First-principles data

Ca2MgAs2 [Cmc21], native Ca interstitial, in the growth limit that most favours this defect
functional: r2SCAN+rVV10 with HSE06 band edges
remark: further charges may be stable
ΔEf(q = +2) with the Fermi energy at the VBM: -1.19 eV
ΔEf(q = +1) with the Fermi energy at the VBM: 0.52 eV

Sr6Al7O16F [I-42d], O vacancy, 16e site, x = 0.07, y = 0.19, z = 0.31, in the growth limit that most favours the defect
functional: r2SCAN with HSE06 band edges
remark: further charges may be stable
ΔEf(q = +2) with the Fermi energy at the VBM: -7.86 eV
ΔEf(q = +1) with the Fermi energy at the VBM: -3.02 eV
ΔEf(q = 0) with the Fermi energy at the VBM: 1.07 eV